Computed values

PBEsol on r²SCAN+rVV10 geometries gives a rutile TiO2 supercell (16 formula units) containing 1 interstitial H plus 1 Nd substituting for Ti (minimum-energy configuration among those examined, no residual stress, sp. gr. P1, rutile parent-cell axes (a ≤ b)) (remark: not checked against measurements; the rutile cell is partly reconstructed; the rutile cell can't hold a distortion that may lower it) a mean Ti Born charge Z* parallel to a of 5.92 e, a mean titanium dynamical effective charge along the b axis of 5.92 e, a mean Ti Born charge Z* parallel to the c axis of 7.13 e, a mean Nd Born charge Z* parallel to a of 4.38 e, a mean neodymium dynamical effective charge along the b axis of 4.34 e and a mean Nd Born charge Z* parallel to the c axis of 4.86 e.